Task: estimate the HSE result for a (11-20) slab of Al4PAsSb2 [P3m1, no. 156] (4.1 Å thick film).
Answer: specific surface energy 0.50 J m⁻²

Q: What does MACE-MPA-0 (machine-learned potential) give for a (001) slab of InCu2 [Cmcm, no. 63] (4.3 Å thick film)?
A: The specific surface energy is 0.71 J m⁻².

Q: What does r2SCAN+D3(BJ) give for the (10-10) surface of Ru5Rh [R32] (4.0 Å film) (remark: doubtful: it includes the strain energy of another functional's geometry)?
A: The specific surface energy is 3.67 J m⁻².

Q: What does TM give for a (100) slab of Mg3Ge2 [P43212, no. 96] (10.6 Å thick film) (remark: doubtful: it includes the strain energy of another functional's geometry)?
A: The specific surface energy is 0.83 J m⁻².

Q: What does PET-MAD-S 1.6 (machine-learned potential) give for a (10-10) slab of GaY6As2 [P-62m, no. 189] (20.3 Å thick film)?
A: The specific surface energy is 0.82 J m⁻².

Q: What does PET-OMat-S (machine-learned potential) give for the (001) surface of MnTiO3 [Pnma] (10.2 Å film) (remark: not the ground state)?
A: The specific surface energy is 0.81 J m⁻².

Q: What does optB88-vdW give for the (11-20) surface of Sc3HfSn2C2 [P3m1] (6.7 Å film) (remark: doubtful: it includes the strain energy of another functional's geometry)?
A: The specific surface energy is 1.86 J m⁻².

Q: What does PET-OMAD-S (machine-learned potential) give for the (001) surface of Cu2ZrTe3 [C2/m] (7.1 Å film)?
A: The specific surface energy is 0.39 J m⁻².

Task: estimate the BLYP result for a (11-20) slab of Zn2CdS3 [R3m, no. 160] (5.8 Å thick film) (remark: doubtful: it includes the strain energy of another functional's geometry).
Answer: specific surface energy 0.36 J m⁻²

Q: What does GGA-PBEsol give for a (110) slab of CdMgS2 [Pmc21, no. 26] (14.1 Å thick film)?
A: The specific surface energy is 0.49 J m⁻².

Task: estimate the PET-OMat-S (machine-learned potential) result for a (110) slab of Zr8C3N2 [C2/m, no. 12] (5.6 Å thick film).
Answer: specific surface energy 1.69 J m⁻²

Task: estimate the rev-vdW-DF2 result for a (100) slab of CuBaAs [I41md, no. 109] (6.6 Å thick film) (remark: doubtful: it includes the strain energy of another functional's geometry).
Answer: specific surface energy 1.00 J m⁻²

Q: What does PET-OMat-S (machine-learned potential) give for the (10-10) surface of W6Ag [R-3] (10.3 Å film)?
A: The specific surface energy is 2.54 J m⁻².

Q: What does HISS give for the (100) surface of ZrNbNO3 [P21] (10.0 Å film) (remark: doubtful: it includes the strain energy of another functional's geometry)?
A: The specific surface energy is 1.41 J m⁻².

Q: What does GGA-PBEsol give for a (11-20) slab of BeHgMgS3 [P3m1, no. 156] (7.7 Å thick film)?
A: The specific surface energy is 0.26 J m⁻².

Q: What does MACE-MPA-0 (machine-learned potential) give for a (100) slab of Al3Ni5 [Pbam, no. 55] (4.9 Å thick film)?
A: The specific surface energy is 2.17 J m⁻².

Task: estimate the GGA-PBEsol result for a (100) slab of Ni5Mn [Cmmm, no. 65] (3.5 Å thick film).
Answer: specific surface energy 2.61 J m⁻²

Task: estimate the r²SCAN result for a (100) slab of NbAgRb2S4 [Fddd, no. 70] (4.4 Å thick film).
Answer: specific surface energy 1.02 J m⁻²

Q: What does DFT-LDA give for a (110) slab of Heusler AlCo2Zr (8.5 Å thick film) (remark: doubtful: it includes the strain energy of another functional's geometry)?
A: The specific surface energy is 2.22 J m⁻².

Task: estimate the r2SCAN-L result for a (001) slab of vanadium tetraphosphide (VP4) [C2/m, no. 12] (9.8 Å thick film) (remark: doubtful: it includes the strain energy of another functional's geometry).
Answer: specific surface energy 1.29 J m⁻²

Q: What does r2SCAN+rVV10 give for a (010) slab of Fe2Ti4As3 [Amm2, no. 38] (11.1 Å thick film) (remark: doubtful: it includes the strain energy of another functional's geometry)?
A: The specific surface energy is 1.97 J m⁻².

Q: What does r²SCAN give for a (100) slab of Cu5Mg [C2/m, no. 12] (11.6 Å thick film)?
A: The specific surface energy is 1.77 J m⁻².

Q: What does BEEF-vdW give for a (001) slab of AgBS2 [C2/c, no. 15] (6.9 Å thick film) (remark: doubtful: it includes the strain energy of another functional's geometry)?
A: The specific surface energy is 0.29 J m⁻².

Q: What does PET-OMat-S (machine-learned potential) give for a (110) slab of CoRu5Nb4 [C2/m, no. 12] (11.9 Å thick film)?
A: The specific surface energy is 2.50 J m⁻².

Task: estimate the PET-OMAD-S (machine-learned potential) result for a (11-20) slab of NiSrF6 [R-3m, no. 166] (10.7 Å thick film).
Answer: specific surface energy 0.20 J m⁻²

Task: estimate the HSE result for a (110) slab of Au4PdCa5 [P4/mmm, no. 123] (5.0 Å thick film) (remark: doubtful: it includes the strain energy of another functional's geometry).
Answer: specific surface energy 0.58 J m⁻²

Q: What does PET-OMat-S (machine-learned potential) give for the (010) surface of SrAg2InGa [Imm2] (4.5 Å film)?
A: The specific surface energy is 0.64 J m⁻².

Q: What does PET-MAD-S 1.6 (machine-learned potential) give for a (010) slab of W2SrO6 [C2/m, no. 12] (13.2 Å thick film)?
A: The specific surface energy is 1.02 J m⁻².

Task: estimate the HSE result for a (010) slab of ZrHf3C2N2 [C2/m, no. 12] (8.1 Å thick film) (remark: doubtful: it includes the strain energy of another functional's geometry).
Answer: specific surface energy 3.38 J m⁻²

Task: estimate the r²SCAN result for the (001) surface of Ti5Ru6As [Immm] (6.4 Å film).
Answer: specific surface energy 2.88 J m⁻²

Task: estimate the HSE result for a (10-10) slab of AlTa2C MAX phase (10.6 Å thick film) (remark: doubtful: it includes the strain energy of another functional's geometry).
Answer: specific surface energy 3.28 J m⁻²

Task: estimate the optB88-vdW result for a (010) slab of La3NTeSe [P21/m, no. 11] (8.4 Å thick film) (remark: doubtful: it includes the strain energy of another functional's geometry).
Answer: specific surface energy 0.95 J m⁻²